First-principles data

| compound | space group | case | functional | remark | defect formation energy [eV] |
|---|---|---|---|---|---|
| GaIn3TeS3 | Pm | neutral indium vacancy (next to 1 Ga, 1 S and 4 Te), supercell size: 32 atoms, reference: pure elements | MACE-MPA-0 (machine-learned potential) | doubtful: it relaxed to a cell whose proportions differ from the given one's by over 8% | 1.56 |
| Cu2YBaGe2 | P-3m1 | neutral oxygen at an interstitial site, supercell size: 24 atoms, reference: pure elements | MACE-MPA-0 (machine-learned potential) | - | -3.41 |
| CdCuCsSe2 | C2/m | neutral cadmium vacancy, supercell size: 30 atoms, reference: pure elements | r²SCAN+D4 | doubtful: it includes the strain energy of another functional's geometry | 2.15 |
| Ga2RuY6 | P31m | neutral yttrium vacancy (12-fold site), supercell size: 27 atoms, reference: pure elements | PBEsol | - | 1.90 |
| Cu3TiS4 | I-42m | neutral sulfur vacancy, supercell size: 32 atoms, reference: pure elements | HSE06 | doubtful: it includes the strain energy of another functional's geometry | 0.97 |
| GaIn2BP4 | Pm | neutral phosphorus vacancy (site 4 of 4), supercell size: 32 atoms, reference: pure elements | r2SCAN | - | 1.68 |
| Hg7CdS4Se4 | Pm | neutral mercury vacancy (site 3 of 7), supercell size: 32 atoms, reference: pure elements | PBEsol | - | 2.13 |
| ZrScLa2As4 | P2/m | neutral lanthanum vacancy (site 1 of 2), supercell size: 32 atoms, reference: pure elements | BEEF-vdW | doubtful: it includes the strain energy of another functional's geometry | 4.04 |
| Zr3N2 | R3m | neutral nitrogen vacancy (site 2 of 2), 35-atom cell, N-rich growth conditions | HSE06 | doubtful: it includes the strain energy of another functional's geometry | 2.94 |
| TaGe2 | P3_212 | neutral tantalum vacancy, 27-atom cell, Ge-rich growth conditions | PBEsol | - | 1.38 |
| Zr5C3Sn2 | P-1 | neutral zirconium vacancy (site 3 of 3), supercell size: 30 atoms, reference: pure elements | r²SCAN+SOC | doubtful: it includes the strain energy of another functional's geometry | 4.97 |
| Ga4CuPd3Y2 | P-4m2 | neutral yttrium vacancy, supercell size: 30 atoms, reference: pure elements | SOGGA | doubtful: it includes the strain energy of another functional's geometry | 4.18 |